DFT results

Ba6Pt2Au(10-10) surface [P-31m, #162], 6.8 Å film by r²SCAN → mean distance to the nearest neighbour 2.994 Å, distance between the film's outermost nuclei 4.570 Å, shortest distance between two atoms 2.944 Å
MgLaSn [P4/nmm], (100) surface, 13.8 Å film by r²SCAN → surface energy 0.96 J/m²
Sc5ZrRu6 [C2/m], Ta substituting for Sc (site 3 of 3), 1 in 10 by r²SCAN → lattice constant a 7.834 Å, lattice constant b 13.57 Å, lattice constant c 4.527 Å, mean distance from the doped site to its 8 nearest neighbours 2.711 Å, change in volume per atom -0.402 %
Sn8Ge7Si [P1], P substituting for Ge (site 6 of 7), 1 in 14 by r²SCAN+SOC (remark: doubtful: it includes the strain energy of another functional's geometry) → substitution energy 0.47 eV
Ag7Cu3 [R-3m, #166], neutral copper-site vacancy (V_Cu) (6-fold site), 40-atom cell, Cu-rich by SOGGA (remark: doubtful: it includes the strain energy of another functional's geometry) → defect formation energy 1.43 eV
AuAgIn [P4/nmm, #129] by HSE → calculated band gap 0.00 eV
Ag14GaGe [Amm2, #38] by r²SCAN → lattice constant a 9.394 Å, lattice constant b 5.883 Å, lattice constant c 9.996 Å
Mo2SSeTe2 [P1, #1], phosphorus-for-selenium substitution (P_Se), 1 in 6 by r²SCAN (remark: doubtful) → net spin moment of the cell 0.500 μB, largest spin moment on one atom 0.055 μB
TiPd2Au4 [C2/m, #12], scandium-for-titanium substitution (Sc_Ti), 1 in 4 by HSE → density of states within about 0.4 eV of the Fermi level 0.378 states/eV per atom
Hf5Ga2C3 [C2/m], B substituting for C (site 2 of 2), 1 in 9 by optPBE-vdW → density of states within about 0.4 eV of the Fermi level 0.296 states/eV per atom
KLi6TaO6 [R-3m, #166], neutral tantalum-site vacancy (V_Ta), 56-atom cell, from the pure elements by rev-vdW-DF2 (remark: doubtful: it includes the strain energy of another functional's geometry) → defect formation energy 17.92 eV
RuCo3(11-20) surface [P-6m2, #187], 3.8 Å film by GGA-PBEsol → net moment 1.33 μB per atom
WRh3 [Pm-3m, #221] by PET-OMAD-S (machine-learned potential) → energy of formation -0.25 eV per atom
Fr2RbNbTe4(100) surface [I-42m, #121], 18.4 Å film by HSE (remark: doubtful: the cells may differ in a second way, such as a distortion that only some of them made, so their differences needn't come from the stated change) → calculated band gap 1.85 eV
In6AsSb5 [P4mm], Sn substituting for In (next to 2 In and 8 Sb), 1 in 12 by GGA-PBEsol (remark: doubtful) → density of states within about 0.4 eV of the Fermi level 0.445 states/eV per atom
TaTiP2 [Pc, #7] by r²SCAN → mean distance from Ti to its 6 nearest neighbours 2.529 Å, mean distance from Ta to its 6 nearest neighbours 2.525 Å
InGa2AsSb2 [Imm2, #44], silicon-for-arsenic substitution (Si_As), 20% Si by GGA-PBEsol → calculated gap between filled and empty levels 0.000 eV
Sr2Pd4As3(100) surface [I-4m2, #119], 8.5 Å film by DFT-LDA (remark: doubtful) → density of states within about 0.2 eV of the Fermi level 0.505 states/eV per atom
W5Mo7(100) surface [C2/m, #12], 20.0 Å film by GGA-PBEsol → density of states within about 0.2 eV of the Fermi level 0.644 states/eV per atom
Sr2Zn3Al4Si [P-4m2, #115], neutral aluminum-site vacancy (V_Al) (site 1 of 3), 30-atom cell by r²SCAN → density of states within about 0.4 eV of the Fermi level 0.350 states/eV per atom
CrTe2I [C2/m, #12] by HISS → hole mass (harmonic mean over directions) 0.301 m_e, largest spin moment on one atom 3.518 μB
Ag2Al [C2/c, #15] by MGGAC → density of states within about 0.2 eV of the Fermi level 0.296 states/eV per atom
BaPdCuSb2 [P4/nmm, #129], neutral copper-on-antimony antisite (Cu_Sb) (5-fold site), 30-atom cell, from the pure elements by DFT-LDA (remark: doubtful: it includes the strain energy of another functional's geometry) → defect formation energy 2.70 eV
Ru2Co5Ni3 [P3m1, #156], iron-for-cobalt substitution (Fe_Co) (next to 9 Co and 3 Ru), 20% Fe by OFR2 (remark: doubtful) → net spin moment of the cell 9.555 μB
SnPtS3Te [Cm], As substituting for Te (site 1 of 2), 1 in 4 by PET-OMAD-S (machine-learned potential) (remark: doubtful: it includes the strain energy of another functional's geometry) → substitution energy 0.44 eV
Sc5As4Se [I4/m, #87] by r²SCAN+SOC → density of states within about 0.4 eV of the Fermi level 0.229 states/eV per atom
CsScS2 [R3m, #160], antimony-for-sulfur substitution (Sb_S) (site 2 of 2), 1 in 14 by r²SCAN → substitution energy 4.03 eV
V2WSi2(100) surface [P4/mbm, #127], 9.7 Å film by PET-OMAD-S (machine-learned potential) → surface energy 2.60 J/m²
Ti8C2N3(110) surface [C2/m, #12], 5.1 Å film by r²SCAN → work function 3.47 eV
HfNbPt14 [Cmmm, #65] by PET-MAD-S 1.6 (machine-learned potential) → volume 15.6 Å³ per atom
La2Ni2Ga(100) surface [P4/mbm, #127], 7.2 Å film by HSE → calculated band gap 0.00 eV
IrF4 [Fdd2], (100) surface, 9.4 Å film by GGA-PBEsol (remark: doubtful) → net moment 0.40 μB per atom